DD-PBE0 on HSE06 geometries predicts that a defect pair of substitutional Au and substitutional Ga in Si (charge -1, spin 1/2, about Cs symmetry, nucleus: Au with 3 Si at 2.36 to 2.39 Å and 1 Ga at 2.65 Å, part of the defect, 2.39 Å from the atom with the most spin) has an atomic spin population (Voronoi partitioning) of 0.172 electrons.

DD-PBE0 on HSE06 geometries predicts that a defect pair of Ba incorporated on the Hf sublattice and an O vacancy in m-HfO₂ (charge +1, spin 1/2, on the O site with 3 Hf at a mean 2.08 Å, about C1 symmetry, nucleus: Hf with 7 O at 2.01 to 2.27 Å, 4.07 Å from the atom with the most spin) (remark: this charge is never the stable one) has an atomic spin population (Voronoi partitioning) of 0.002 electrons.

DD-PBE0 on HSE06 geometries predicts that a defect pair of F incorporated on the C sublattice and Ga incorporated on the Si sublattice in 4H-SiC in P6₃mc (4H polytype, charge +1, spin 1/2, on the hexagonal site of Si and the quasi-cubic site of C, about C1 symmetry, nucleus: Si with 4 C at 1.88 to 1.89 Å, 2.91 Å from the atom with the most spin) (remark: this charge is never the stable one) has an atomic spin population (Voronoi partitioning) of 0.021 electrons.